single In adatom at a close-packed step on vicinal Rh(100) by transition-state theory on RPBE with PBEsol's prefactor (remark: the same calculation in r2SCAN+rVV10 missed its lab check on barriers) => rate per path of hopping on the terrace (25 °C) 530000 s⁻¹, rate per path of hopping on the terrace (100 °C) 1.2e+07 s⁻¹, rate per path of hopping on the terrace (250 °C) 4.4e+08 s⁻¹, rate per path of hopping on the terrace (400 °C) 3.3e+09 s⁻¹
amorphous In-Zn oxide (In:Zn = 1:2), Zn atom (bonded to 4 O at 1.95 to 2.07 Å), defect-free, quenched sample 4 by LAK on r²SCAN geometries (remark: such values missed their lab check; a learned potential made the glass) => quadrupole coupling C_Q of ⁶⁷Zn -24.9 MHz
HCOOH adsorbed on Ru(0001) precovered with 5.9 CH3 per nm², 1.02 nm² cell by RPBE//rev-vdW-DF2 (remark: the same calculation in rev-vdW-DF2 missed its lab check on clean surfaces) => adsorption energy (negative if bound) 0.03 eV, change in adsorption energy from the clean surface (positive if weaker) 0.21 eV
amorphous 2:1:2 indium-gallium-zinc oxide, O atom (bonded to 1 In and 3 Zn; 3.59 Å from the defect) at an O vacancy (charge +2; the missing O was bonded to 1 In, 1 Ga and 1 Zn; nearest metals Zn at 2.7 Å, Zn at 2.7 Å, Ga at 2.8 Å, In at 3.1 Å and Ga at 3.6 Å) by HSE06 on r²SCAN geometries (remark: such values missed their lab check; a learned potential made the glass; includes a lasting rearrangement of the glass) => quadrupole coupling C_Q of ¹⁷O -2.14 MHz
Y₂O₃ in the amorphous state, reaction Y-O + NH3 → Y-NH2 + H-O of one molecule with one Y-O bond, for one 2.33 Å Y–O bond giving a low product, where the attacked Y has 7 O nearest neighbours and the leaving O has 4 Y at 103°, 132° and 139° to the bond by PBE0-D3(BJ) on r²SCAN+rVV10 geometries (remark: barely checked against measurements; a learned potential made the glass; other bonds change too; probably about 0.2 eV too low, to judge by coupled cluster on molecules; the search is unsure in glasses with a metal) => activation barrier (from the molecule's lowest state beside the bond) 0.31 eV
β-Si₃N₄, defect pair of substitutional Al on the Si site and substitutional Mg on the Si site (Al(Si)–Mg(Si)), lowest-energy structure taken separately for each charge by HSE06 (remark: not checked against measurements) => transition level above valence band (0/-1) 0.53 eV, pressure coefficient of the transition level's height above the valence band (0/-1) 0 meV/GPa, pressure coefficient of the transition level's depth below the conduction band (0/-1) 14 meV/GPa
pristine Ir(111), ordered monolayer of the carboxylic acid C13H10O2 (R-COOH → RCOO* + ½ H2, R = biphenyl-4-yl), 5.24 molecules per square nanometre, with 2 in the computational cell by rev-vdW-DF2 (remark: this kind of calculation missed its lab check; such changes were mostly too negative) => change in work function on coating -2.51 eV
supported Mo_5 cluster on bare IrO₂(110), most stable configuration found, no reaction with the surface by r²SCAN+rVV10 (remark: this method missed its lab check; may include a change of the surface itself; rests on an intact structure that is metastable against reacting with the surface; the thin slab distorts) => binding energy per atom against isolated adatoms (positive if bound) 0.25 eV, energy to detach one atom as an isolated adatom -0.06 eV
AlCl3 adsorbed on Al/Rh-terminated RhAl(110) precovered with 11.9 F per nm², 1.01 nm² cell by rev-vdW-DF2 (remark: this method missed its lab check on clean surfaces; the surface itself rearranges; the layer rearranges into a lower form than its reference; an adsorbed state may be short-lived; it may split as it lands; may include a further rebuilding of the surface; it binds differently on the clean surface) => change in adsorption energy from the clean surface (positive if weaker) 0.28 eV
the reaction vtms* → Si(CH3)2(CHCH2)* + CH3* on Al/Cu-terminated θ-CuAl2(101), vtms: vinyltrimethylsilane, SiC5H12 by RPBE//rev-vdW-DF2 (remark: the reactant is unbound in this method, so this means little) => activation barrier from the adsorbed reactant 1.65 eV
cubic diamond (C), Ruᵢ migration, path: the lowest for long-range travel, charge 0 by r2SCAN (remark: a change of spin could lower the barrier; a rival form or path lies close; this method missed its lab check) => migration volume (positive if pressure raises the barrier) 0.9 Å³, slope of the migration barrier with tensile biaxial strain in the (001) plane (minimum over orientations) -355 meV/%, slope of the migration barrier with tensile biaxial strain in the (001) plane (maximum over orientations) 180 meV/%, slope of the migration barrier with tensile strain under uniaxial stress along [110] (minimum over orientations) -215 meV/%, slope of the migration barrier with tensile strain under uniaxial stress along [110] (maximum over orientations) 159 meV/%
amorphous gallium zinc oxide with an atomic Ga:Zn ratio of 1:5, O atom (bonded to 1 Ga and 3 Zn at 1.91 to 2.04 Å), undefected host, quenched structure no. 4 by LAK on r²SCAN geometries (remark: such values missed their lab check; a learned potential made the glass) => quadrupole coupling C_Q of ¹⁷O 1.37 MHz
CH₂NCH* → CH₂NC* + H* on η2-CuAl(001) (Al/Cu-terminated, axis convention b < c < a) by RPBE//rev-vdW-DF2 => activation barrier from the adsorbed reactant 1.50 eV
α-cristobalite SiO2(101) with 4.9 single silanols per nm², reaction Sn-O-H* + TiCl4 → Sn-O-TiCl3* + HCl (next cycle's ligand exchange; following O-H* + SnCl4 → O-SnCl3* + HCl and then O-SnCl3* + H2O → O-SnCl2(OH)* + HCl and then O-SnCl2(OH)* + H2O → O-SnCl(OH)2* + HCl and then O-SnCl(OH)2* + H2O → O-Sn(OH)3* + HCl; the grafted Sn is bonded to one O and one OH of the surface), 1.63 nm² cell by r²SCAN+rVV10 (remark: not checked against measurements; the starting surface has a lower form) => adsorption energy before reaction (negative if bound) -1.21 eV, reaction energy (from the separated reactants to the separated products) -0.24 eV, reaction energy (from the separated reactants to the separated products, at the best site found) -0.44 eV, reaction energy (from the separated reactants to the adsorbed products, before desorption) -0.69 eV, desorption energy of the gaseous product 0.45 eV
2L GaSe in the parallel AbbA BccB structure, -4% equibiaxial strain, bottom-up stacking notation, uppercase anions by LDA (remark: not checked against measurements) => valence band maximum relative to the vacuum above -5.844 eV, conduction band minimum relative to the vacuum above -3.850 eV
a 4-atom Mg cluster on bare Ge(100), with buckled dimers (p(2×2)), unreacted with the surface by rev-vdW-DF2 (remark: the same calculation in r2SCAN+rVV10 missed its lab check; an atom lies within the surface; may include a change of the surface itself; the flat form isn't level) => energy of the heaped or upright form less the flat-lying form 0.71 eV
elementary step SiH₃N(CH₃)₂(ads) → SiH₂N(CH₃)₂(ads) + H(ads) on CsCl-structured RuSi(110) terminated by both Ru and Si, at CO precoverage of 6.2 nm⁻², cell cross-section 0.97 nm^2 by optB88-vdW//rev-vdW-DF2 (remark: the same calculation in rev-vdW-DF2 missed its lab check on clean surfaces' barriers; the surface itself rearranges) => energy of the transition state relative to the gas-phase reactant -0.77 eV, energy of the transition state less that on the clean surface, both relative to the gas 1.06 eV
zinc-blende CdTe (space group F4̄3m), substitutional Li on the Cd site (Li(Cd)), using elemental reference phases for the atomic chemical potentials by rev-vdW-DF2 with HSE06 band edges (remark: not checked against measurements) => formation energy with Fermi level in mid gap -0.59 eV, most stable charge with Fermi level in mid gap -1 e
cubic ZnTe, substitutional Ni on the Zn site (Ni(Zn)), overall spin moment 2 μB when the defect charge is 0, 1 μB when it is -1 by DD-r²SCAN => transition level above valence band (0/-1) 1.26 eV, transition level below conduction band (0/-1) 1.23 eV
wurtzite AlN (space group P6₃mc), substitutional Ta on the Al site (Ta(Al)), q = +1, spin 1/2, defects at 1×10²⁶ m⁻³, phonon-electron scattering omitted, mean over crystal directions by HSE06 (partly with r²SCAN force constants) + T-matrix and Boltzmann transport (remark: the same calculation in r2SCAN missed its lab check on dopants that give free carriers; the defect's scattering is probably a little low; leaves out scattering by the defect's spin or reorientation; from a small supercell, whose images affect the defect strongly; the force constants are rough) => lattice thermal conductivity at 300 K (free paths limited by boundaries to 20 nm) 28.0 W/(m K), lattice thermal conductivity at 300 K (free paths limited by boundaries to 100 nm) 54.6 W/(m K), lattice thermal conductivity at 300 K (free paths limited by boundaries to 1000 nm) 76.2 W/(m K)
Co substituting for Al at the Σ9 (221)[11̄0] symmetric tilt grain boundary in CsCl-type NiAl, segregation site: most compressed Al, boundary area per solute atom = 0.74 nm² by r2SCAN (remark: not checked against measurements) => segregation energy from a substitutional site in bulk NiAl (negative if bound) 0.10 eV
fourth intermediate in the aqueous cleavage of the Si-N bond of Si(NH2)3-N(CH3)SiH3 (a cluster model of SiCN) by HF with H3O⁺, 3 further explicit waters, etchant at 1 mol/L, its parts already together, associative path; at this point: adduct by B3LYP-D4/C-PCM => Si-N distance (bond to the leaving group) 1.782 Å
H diffusion toward the bulk at the Cu(100) surface, weakest-bound atom of a 10.2 atoms/nm² H adlayer (6 per supercell), from its preferred adsorption site to its preferred subsurface site in the top 2.15 Å, others still adsorbed by BEEF-vdW on rescaled rev-vdW-DF2 geometries (remark: not checked against measurements; metastable, as a structure with another adatom moved lies lower; a lower minimum on the outer side makes the barrier from there higher; the saddle leads to a state with another adatom moved) => overall barrier (without zero-point energy) 0.20 eV
amorphous In-Ga-Zn oxide (In:Ga:Zn = 3:1:1), O atom (bonded to 3 In and 1 Ga; 3.91 Å from the defect) at an O vacancy holding one H (charge +1; as H on metal; the missing O was bonded to 4 In; nearest metals In at 2.1 Å, In at 2.2 Å, In at 2.6 Å, In at 2.6 Å and In at 3.7 Å) by r2SCAN (remark: not checked against measurements; a learned potential made the glass; without the cell's charged background, about 0.2 eV higher per unit of positive charge; with the core hole its sign may differ) => initial-state O 1s binding-energy shift (relative to its element's mean in the defect-free film) 0.29 eV, initial-state O 1s binding-energy shift (relative to the same atom without the defect) 0.01 eV
ZrO₂ with the monoclinic P21/c structure and dual cation substitution by Ba (6.25%) and Ta (12.5%), zero stress, one Zr₂₆Ta₄Ba₂O₆₄ special quasirandom structure (SQS) by PBEsol (remark: not checked against measurements) => mean optical permittivity 5.38
CaF2 (space group Fm-3m), Sn migration by the interstitial mechanism, path: the lowest for long-range travel, charge 0 by r2SCAN (remark: depends on the cell's size; not checked against measurements) => migration barrier 1.14 eV
amorphous gallium zinc oxide with an atomic Ga:Zn ratio of 1:2, O atom (bonded to 4 Zn; 3.94 Å from the defect) at an O vacancy holding one H (charge +1; as H on metal; the missing O was bonded to 1 Ga and 3 Zn; nearest metals Ga at 1.8 Å, Zn at 2.3 Å, Zn at 2.4 Å, Zn at 2.5 Å and Zn at 3.6 Å) by LAK on r²SCAN geometries (remark: such values missed their lab check; a learned potential made the glass) => quadrupole coupling C_Q of ¹⁷O -1.68 MHz
extra hydrogen atom in an interstitial position near the boundary between Al₂O₃ (amorphous) and WSe₂ (monolayer), 0.4 Å into the monolayer WSe2 from interface 2, bonded to 1 O at charge +1, bonded to 1 Al at charge -1, Fermi level at the VBM of monolayer WSe2, against H2 molecules by HSE06+D3(BJ) (remark: one site in one model; its depth differs with its charge; not checked against measurements) => formation energy (charge -1) 2.36 eV
Ga₂O₃ in the amorphous state, O atom (bonded to 3 Ga at 1.87 to 1.96 Å), undefected host, quenched structure no. 5 by LAK on r²SCAN geometries (remark: such values missed their lab check; a learned potential made the glass) => quadrupole coupling C_Q of ¹⁷O 4.87 MHz
4H-SiC (space group P63mc), Be on Si's site next to Cl on C's site, 4H polytype, charge 0, spin 1/2, on the hexagonal site of C and the quasi-cubic site of Si, about C1 symmetry, nucleus: Si with 4 C at 1.88 to 1.89 Å and 1 Si at 2.63 Å, 2.63 Å from the atom with the most spin by DD-PBE0 on HSE06 geometries => net spin on the atom (in its Voronoi cell) 0.057 electrons
Mo(110)-(2×1)-O, 0.5 ML O in threefold hollow sites, one impact of a neutral 15 eV Ar atom, incident along the normal, on a line that passes 0.97 Å from Mo 0.1 Å below the top and 1.70 Å from Mo at the top, slab at 0 K, at the moment of the greatest force on the projectile by PBEsol on r²SCAN geometries (remark: not checked against measurements; one trajectory, not a mean) => potential energy (relative to the slab at rest and the projectile far away) 9.12 eV
OH-covered bixbyite In₂O₃(111), bridging OH site density 3.4 per nm², reaction OH* + AcOH → OAc* + H2O (surface group's replacement), periodic surface cell, 1.78 nm² by ωB97M-V//r²SCAN+rVV10 (remark: not checked against measurements; the product isn't quite the equation's) => reaction energy (from the separated reactants to the separated products) -0.86 eV, reaction energy (from the separated reactants to the adsorbed products, before desorption) -1.61 eV, desorption energy of the gaseous product 0.75 eV